Calculated properties

Q: What does r2SCAN+U give for NiPdF6 (Fm-3m)?
A: The largest sphere-integrated spin magnetisation is 1.69 μB.

Q: What does r2SCAN+rVV10 give for Ca2LaCuSe4 (Cmcm)?
A: The shortest Cu–Se distance is 2.44 Å, the shortest Ca–Se distance is 2.84 Å and the shortest La–Se distance is 3.02 Å.

Q: What does r2SCAN+U shifted to the HSE06 gap give for MgMnFeO4 (P4122)?
A: The ordinary index no at 589 nm (E ⊥ c) is 2.31 and the n (E ∥ c, λ = 589 nm) is 2.24.

Task: estimate the r²SCAN result for AgPd2Rh3Se8 (R3m).
Answer: average QTAIM charge of Ag 0.33 e, average QTAIM charge of Pd 0.22 e, average QTAIM charge of Rh 0.33 e and average QTAIM charge of Se -0.22 e

Task: estimate the r²SCAN result for Cu2MgAlSe4 (I-42m).
Answer: atomic volume 22 Å3/atom

Task: estimate the r²SCAN result for RhPdCu3 (Cm).
Answer: Rh 4d orbital occupancy per atom 8.4, DOS-weighted average of E − EF over occupied Rh 4d states -2.54 eV, Pd 4d orbital occupancy per atom 9.4, DOS-weighted average of E − EF over occupied Pd 4d states -2.91 eV, Cu 3d orbital occupancy per atom 9.8 and DOS-weighted average of E − EF over occupied Cu 3d states -2.55 eV

Task: estimate the r2SCAN+U result for Zn2FeTa2O8 (C2/c).
Answer: largest sphere-integrated spin magnetisation 3.44 μB

Task: estimate the r²SCAN result for Ba2Sr6PtIn (Fm-3m).
Answer: μ_0M_s 0.008 T and spin polarization at the Fermi level -43 %

Task: estimate the r2SCAN+rVV10 result for K3Ce3TiS8 (R-3m).
Answer: DOS-weighted average of E − EF over occupied Ti 3d states -3.70 eV, S 3p orbital occupancy per atom 4.8 and DOS-weighted average of E − EF over occupied S 3p states -3.14 eV

Task: estimate the r²SCAN result for Ba3YHf2O9 (P-3m1).
Answer: O 2p orbital occupancy per atom 5.1 and DOS-weighted average of E − EF over occupied O 2p states -1.50 eV

Task: estimate the r2SCAN shifted to the HSE06 gap result for RbTlBeF4 (P21/m).
Answer: refractive index n at 48° from [100] (λ = 589 nm) 1.58, refractive index at 589 nm at 32° to the c axis 1.58 and n (E ∥ b, λ = 589 nm) 1.59

Q: What does r²SCAN give for Rb2NpZrO6 (Fm-3m)?
A: The enthalpy of formation is -3.0 eV/atom.

Q: What does r2SCAN+rVV10 give for Ac4N2Te2S (C2/m)?
A: The Te 5s orbital occupancy per atom is 1.6, the centre of gravity of the occupied Te 5s states with respect to the top of the valence band is -9.96 eV, the Te 5p orbital occupancy per atom is 4.5, the centre of gravity of the occupied Te 5p states with respect to the top of the valence band is -1.58 eV, the S 3p orbital occupancy per atom is 4.5 and the centre of gravity of the occupied S 3p states with respect to the top of the valence band is -2.92 eV.

Q: What does r²SCAN give for Zr3Pd12Ag (P4/mmm)?
A: The free-carrier plasma frequency is 3.59 eV, the RMS Fermi velocity is 5.55 ×10⁵ m/s, the ρ·λ is 23.1 ×10⁻¹⁶ Ω m², the minimum plasma energy ħω_p is 2.52 eV, the ωp,max is 4.02 eV and the best-axis ρλ is 18.8 ×10⁻¹⁶ Ω m².

Q: What does r²SCAN give for Ag4PdF5 (I4/m)?
A: The C11 is 72.1 GPa, the C12 is 46.8 GPa, the C13 is 77.2 GPa, the C33 is 150 GPa, the C44 is 20.6 GPa and the C66 is 16.1 GPa.

Q: What does HSE give for Ca4UN4 (C2/m)?
A: The theoretical energy gap is 1.2 eV.

Q: What does r²SCAN give for Sr2Ni2In (Immm)?
A: The C_abs/V of a small sphere in water (400–700 nm) is 20 μm²/μm³ and the C_abs/V of a small sphere in water (700–1350 nm) is 6.2 μm²/μm³.

Q: What does r²SCAN give for MgTiRh (P4/nmm)?
A: The imaginary part of the dielectric constant due to interband transitions at 3 eV is 14 and the imaginary part of the dielectric constant due to interband transitions at 5 eV is 8.4.

Q: What does r²SCAN give for ScTi2In (Cmcm)?
A: The electric field gradient Vzz at Sc is -0.92 ×10²¹ V/m², the ηQ(Sc) is 0.47, the absolute value of the nuclear quadrupole coupling constant of scandium is 4.88 MHz, the highest-frequency Sc NQR line is 1.02 MHz, the electric field gradient Vzz at Ti is 0.87 ×10²¹ V/m² and the ηQ(Ti) is 0.57.

Q: What does r2SCAN shifted to the HSE06 gap+SOC give for Na2CaPbCl6 (R3)?
A: The ordinary index no at 589 nm (E ⊥ c) is 1.83 and the n (E ∥ c, λ = 589 nm) is 1.81.

Task: estimate the r²SCAN result for HfZn8 (I4/mmm).
Answer: CIELAB lightness L* 84, redness (a*) 1, CIELAB b* -1 and chroma in the CIE L*a*b* colour space 2

Task: estimate the r2SCAN+U result for La4NiCo3O12 (P-1).
Answer: conduction-band effective mass 1.70 mₑ

Task: estimate the r²SCAN result for La3NiSn2 (Pnma).
Answer: magnetization M 0.2 Bohr magnetons per atom

Q: What does r2SCAN+rVV10 give for C4H4O4 (Pc)?
A: The conduction-band effective mass is 3.40 mₑ.